Calculated properties

Cd<sub>4</sub>Hg<sub>4</sub>S<sub>5</sub>Te<sub>3</sub> (Pm, no. 6), arsenic dopant on a tellurium site (As<sub>Te</sub>) (site 1 of 3), 1-in-6 replacement; r2SCAN+D3(BJ) (remark: doubtful: the moment doesn't fit the electron count, so bands are partly filled on this k-mesh); M<sub>tot</sub> per cell 0.667 Bohr magnetons; max. atomic spin moment m<sub>s</sub> 0.153 Bohr magnetons
GeSiO4 (P21/c), neutral Ge vacancy, 36-atom cell; GGA-PBEsol (remark: doubtful: the moment doesn't fit the electron count, so bands are partly filled on this k-mesh); M<sub>tot</sub> per cell 3.218 Bohr magnetons; max. atomic spin moment m<sub>s</sub> 0.370 Bohr magnetons
Ni2GeO4 (Fd-3m), Pb substituting for Ge, 1 in 4; GGA-PBEsol; M<sub>tot</sub> per cell 15.91 Bohr magnetons; max. atomic spin moment m<sub>s</sub> 1.539 Bohr magnetons
rhombohedral yttrium oxychloride, nitrogen dopant on an oxygen site (N<sub>O</sub>), 1-in-8 replacement; r2SCAN+D3(BJ)-ATM; M<sub>tot</sub> per cell 1 Bohr magnetons; max. atomic spin moment m<sub>s</sub> 0.679 Bohr magnetons
Hf2TiN2O3 (Amm2), neutral Hf vacancy (site 1 of 3), 48-atom cell; r2SCAN+rVV10; M<sub>tot</sub> per cell 4 Bohr magnetons; max. atomic spin moment m<sub>s</sub> 1.438 Bohr magnetons
MgC2 (P42/mnm), Ti substituting for Mg, 1 in 16; GGA-PBEsol; M<sub>tot</sub> per cell 1.926 Bohr magnetons; max. atomic spin moment m<sub>s</sub> 0.957 Bohr magnetons
Li2PtH6 (Fm-3m), Cr substituting for Pt, 1 in 8; LDA (remark: doubtful: the moment doesn't fit the electron count, so bands are partly filled on this k-mesh); M<sub>tot</sub> per cell 2.786 Bohr magnetons; max. atomic spin moment m<sub>s</sub> 2.162 Bohr magnetons
YLuO3 (Cm), Ba substituting for Lu (site 2 of 3), 1 in 6; GGA-PBEsol; M<sub>tot</sub> per cell 1 Bohr magnetons; max. atomic spin moment m<sub>s</sub> 0.355 Bohr magnetons
Ba<sub>3</sub>Gd<sub>4</sub>O<sub>9</sub> (R3, no. 146), neutral gadolinium-site vacancy (V<sub>Gd</sub>) (site 3 of 4), simulation box of 32 atoms; EV93; M<sub>tot</sub> per cell 46 Bohr magnetons; max. atomic spin moment m<sub>s</sub> 6.751 Bohr magnetons
IrNi<sub>2</sub> (I4/mmm, no. 139), platinum dopant on an iridium site (Pt<sub>Ir</sub>), x_Pt = 20%; GGA-PBEsol (remark: doubtful); M<sub>tot</sub> per cell 2.031 Bohr magnetons; max. atomic spin moment m<sub>s</sub> 0.187 Bohr magnetons
strontium dialuminate (C2/c, no. 15), molybdenum dopant on a strontium site (Mo<sub>Sr</sub>), 1-in-4 replacement; vdW-DF-cx; M<sub>tot</sub> per cell 4 Bohr magnetons; max. atomic spin moment m<sub>s</sub> 3.441 Bohr magnetons
2H-YCuO<sub>2</sub> (P6<sub>3</sub>/mmc, no. 194), bismuth dopant on a copper site (Bi<sub>Cu</sub>), 1-in-8 replacement; GGA-PBEsol (remark: doubtful: the moment doesn't fit the electron count, so bands are partly filled on this k-mesh); M<sub>tot</sub> per cell 0.875 Bohr magnetons; max. atomic spin moment m<sub>s</sub> 0.113 Bohr magnetons